First-principles data

CuPt5Mg2 (I4/mmm); r2SCAN+SOC; ΔH_f: -0.57 eV atom⁻¹
HgTa5 (P4/mmm); MACE-MPA-0 (machine-learned potential) (remark: without LO-TO splitting); highest-frequency Γ mode without LO–TO splitting: 127 cm^-1
Al2Ta (P6/mmm); SevenNet-l3i5 (machine-learned potential); minimum optical phonon frequency ω_min at the Γ point (imaginary modes negative): 139.4 cm^-1
LaZr3N4 (Pm-3m); DFT-LDA; ΔH_f: -1.78 eV atom⁻¹
AsNO (I212121); GGA-PBEsol; computed direct band gap: 2.853 eV
Ge3Si2 (R-3m); DFT-LDA (remark: without LO-TO splitting); highest-frequency Γ mode without LO–TO splitting: 487 cm^-1
InYCu4 (F-43m); DFT-LDA; computed electronic band gap: 0.00 eV
InCuSiS4 (I-4); r²SCAN; average electron effective mass: 0.29 m_e
MnFe2ZnN (P4/mmm); N12; DOS within ~0.2 eV of E_F: 0.818 states/eV per atom; near-E_F spin polarization: -13.66 %; highest spin moment of any atom: 1.444 μB
CdZn3STe3 (R3m); GGA-PBEsol; ΔH_f: -0.44 eV atom⁻¹
ordered AgBr0.5Cl1.5 (Pm); DFT-LDA; DOS within ~0.4 eV of E_F: 0.640 states/eV per atom
Rh3Ca2P (R-3m); GGA-PBEsol; DOS within ~0.2 eV of E_F: 0.511 states/eV per atom; G_H: 56.36 GPa; Young's modulus E in the Hill approximation: 148.8 GPa; elastic stiffness constant C11: 239.9 GPa; elastic stiffness constant C12: 83.82 GPa; elastic stiffness constant C13: 90.85 GPa
ZrGe5N8 (R-3m); HSE; computed direct band gap: 2.144 eV
Al2In3NSb4 (R3m); GGA-PBEsol; mean atomic volume: 28.2 Å³ per atom
AlCuTi (Imma); GGA-PBEsol (remark: without LO-TO splitting); highest-frequency Γ mode without LO–TO splitting: 499 cm^-1
V2MoC2 (R-3m); TPSS; DOS within ~0.2 eV of E_F: 0.756 states/eV per atom
Ru3Ti3GeSi2 (P-62m); OFR2; DOS within ~0.2 eV of E_F: 0.553 states/eV per atom
ZnHg2PbTe2S2 (Pmm2); r²SCAN; mean atomic volume: 31.0 Å³ per atom
Al2S2Se (I41md); GGA-PBEsol; ΔH_f: -0.98 eV atom⁻¹
SnGe5 (P3m1), at 3 GPa; HSE; mean atomic volume: 23.9 Å³ per atom
ScLa3S4 (Pm-3m); r²SCAN; mass density: 5.094 g/cm3; average nearest-neighbour interatomic distance: 2.886 Å; lattice constant a: 5.772 Å; mean Sc–neighbor distance (6 nearest neighbors): 2.886 Å; mean La–neighbor distance (6 nearest neighbors): 2.886 Å
GaCuBeSe3 (Cm); HSE; mean atomic volume: 20.3 Å³ per atom
HfSeTe (P63mc); rVV10 (remark: without LO-TO splitting); highest-frequency Γ mode without LO–TO splitting: 195 cm^-1
ordered YTe0.5S0.5 (R3m); DFT-LDA; computed electronic band gap: 0.00 eV
Au2Al2SSe3 (C2); rSCAN; mean atomic volume: 23.5 Å³ per atom
Co3ScC (Pm-3m); GAM; ΔH_f: 0.09 eV atom⁻¹
CuScSe2 (P-421m), on the lattice of ScCuS2; HSE; minimum optical phonon frequency ω_min at the Γ point (imaginary modes negative): 66.08 cm^-1
AlNaS2 (R3m); GGA-PBEsol; compression modulus: 63 GPa
MnHfF6 (P-1); GGA-PBEsol; mass density: 4.201 g/cm3; average nearest-neighbour interatomic distance: 2.012 Å; lattice constant a: 5.789 Å; b: 5.790 Å; length of lattice vector c: 5.790 Å; Hf-site bond length averaged over the 6 nearest neighbours: 2.000 Å; vs experiment: MnHfF6 (Fm-3m): density 4.25 g/cm³ (X-ray density, X-ray powder diffraction)
NbAg3S4 (I-43m); r²SCAN; mean atomic volume: 19.6 Å³ per atom
NiMn2Co (P4/mmm); GGA-PBEsol (remark: not the ground state); compression modulus: 402 GPa
BaSrCaSeO6 (F-43m); DD-r2SCANH; computed electronic band gap: 5.74 eV